DFT results

Ni3Sn2 (space group C2/m), arsenic at the tin position (6-fold site), 1 in every 12 substituted by HSE06 hybrid DFT -> average DOS within approximately ±0.4 eV of the Fermi level 0.387 states/eV per atom
Ru3PtNi2(100) surface (space group Pmma), 3.7 Å slab by SOGGA -> work function φ 5.10 eV
KFeCr2O8 (space group C2/m), neutral native iron interstitial, 36-atom supercell by r²SCAN+rVV10 (remark: not the ground state) -> calculated largest energy gap near the Fermi level 0.715 eV, calculated energy separation between the highest filled and lowest empty states 0.229 eV
In2AlAsSb2 (space group F222) by r2SCAN meta-GGA -> a-axis lattice constant 3.179 angstrom, length of lattice vector b 7.816 angstrom, c lattice constant 23.79 angstrom, density ρ 6.461 g/cm^3, mean distance to the closest neighbouring atom 2.802 angstrom, average distance from Al to its 6 nearest neighbors 2.922 angstrom
B2PSb(11-20) surface (space group R3m), 8.6 Å slab by r2SCAN meta-GGA -> surface energy γ 1.12 J/m²
Ca2MgAl3 (space group R-3m), Sn substituting for Al, 1 in 24 by TM -> average DOS within approximately ±0.4 eV of the Fermi level 0.550 states/eV per atom
SnSi13 (space group Imm2), gallium at the silicon position (site 1 of 7), 1 in every 26 substituted by DFT-LDA (remark: doubtful: it includes the strain energy of another functional's geometry) -> substitution energy E_sub 0.56 eV
Cs8Tl4Rh4BrCl23 (space group P4mm) by DSH (remark: doubtful: the step to a band edge, which was taken from another method's bands, may not hold here) -> calculated largest energy gap near the Fermi level 5.147 eV, calculated energy separation between the highest filled and lowest empty states 5.147 eV
BaMg5Ga2 (space group Immm), (100) surface, 11.2 Å film by HSE06 hybrid DFT -> calculated Eg 0.00 eV
PdNi4, thin film exposing the (100) face, slab thickness ca. 7 Å, Miller indices {211} referred to the underlying cubic lattice by GGA-PBEsol -> work function φ 4.94 eV
ZrSiTe (space group P4/nmm), freestanding sheet, 1 ML by r²SCAN+D3(BJ) -> cleaving energy 0.51 J/m²
LiYI4 (space group P2/m), sheet, 1 layer by DFT-LDA -> formation energy per atom -1.68 eV atom⁻¹
beta-CuI (space group P-3m1), freestanding sheet, 1 ML by HSE06+BSE -> lowest direct exciton binding energy 0.862 eV, first bright exciton energy EX 2.505 eV
Ba2PtSi(010) surface (space group Amm2), 10.1 Å slab by r²SCAN+SOC -> work function φ 2.64 eV
ordered Zr0.5Ti0.5Se2 (space group P2/m), gadolinium at the titanium position, 1 in every 4 substituted by r²SCAN+D3(BJ) -> average DOS within approximately ±0.4 eV of the Fermi level 0.232 states/eV per atom, spin polarization ratio near the Fermi energy 1.57 %, total spin moment per cell 6.934 μB, maximum local spin moment 6.775 μB
NaLiZnSe2(010) surface (space group C2/m), 6.1 Å slab by GGA-PBEsol -> valence band maximum below the vacuum level 4.60 eV
SrPtPdO6 (space group P312), (11-20) surface, 10.4 Å film by r2SCAN meta-GGA -> work function φ 6.51 eV
TiNi4Cu3(100) surface (space group I4/mmm), 3.6 Å slab by r2SCAN meta-GGA -> mean distance to the closest neighbouring atom 2.389 angstrom, extent of the slab's atomic coordinates along the surface normal 2.327 angstrom, shortest interatomic distance d_min 2.377 angstrom
ScTiMn4 (space group F-43m), neutral scandium on the titanium site, 24-atom supercell by GGA-PBEsol -> average DOS within approximately ±0.4 eV of the Fermi level 1.236 states/eV per atom, spin polarization ratio near the Fermi energy 14.38 %, total spin moment per cell 4.575 μB, maximum local spin moment 0.334 μB
Mg2ScZn9 (space group C2/m), neutral vacancy on the magnesium sublattice, 36-atom supercell by r2SCAN meta-GGA -> average DOS within approximately ±0.4 eV of the Fermi level 0.334 states/eV per atom
Rh2CoAl4 (space group P4/mmm), neutral rhodium on the cobalt site, vs. pure elements, 28 atoms/cell by MS1 (remark: doubtful: it includes the strain energy of another functional's geometry) -> formation energy -1.09 eV
Cd4SnSe5 (space group I4/mmm), (001) surface, 14.2 Å film by GGA-PBEsol -> calculated Eg 0.00 eV
Ta2Ag (space group P-1) by rMS-RPBEl -> average DOS within approximately ±0.4 eV of the Fermi level 0.792 states/eV per atom
Ga3Al2N4P (space group Cm), tin at the gallium position (next to 4 N), 1 in every 9 substituted by SOGGA -> substitution energy E_sub 2.32 eV
LuB2C2 (space group P4/mbm) by r2SCAN meta-GGA -> average DOS within approximately ±0.4 eV of the Fermi level 0.152 states/eV per atom
A15 V3Sn (space group Pm-3n), chromium at the tin position, 1 in every 8 substituted by WC -> average DOS within approximately ±0.4 eV of the Fermi level 1.288 states/eV per atom
ordered HfSe1.25S0.75 (space group Pm) by PET-OMat-S+D3(BJ) (machine-learned potential) -> K0 38 GPa
V4AuSiC2 (space group P-6m2) by SevenNet-l3i5 (machine-learned potential) (remark: without LO-TO splitting) -> highest phonon wavenumber at q = 0 (without LO–TO splitting) 594 cm⁻¹
ScSnTe (space group P4/nmm), (101) surface, 11.1 Å film by r2SCAN meta-GGA -> mean distance to the closest neighbouring atom 2.913 angstrom, extent of the slab's atomic coordinates along the surface normal 10.49 angstrom, shortest interatomic distance d_min 2.860 angstrom
Mg2ScZrAu2Ag2 (space group P-4m2), tantalum at the zirconium position, 1 in every 4 substituted by GGA-PBEsol -> substitution energy E_sub 1.55 eV
Pd5Te (space group Cmmm), neutral vacancy on the tellurium sublattice, 36-atom supercell by GGA-PBEsol -> average DOS within approximately ±0.4 eV of the Fermi level 0.950 states/eV per atom
In3GaAl2P6 (space group Pm), neutral gallium on the indium site (site 2 of 3), 24-atom supercell by DD-r²SCANH -> calculated largest energy gap near the Fermi level 2.355 eV, calculated energy separation between the highest filled and lowest empty states 2.355 eV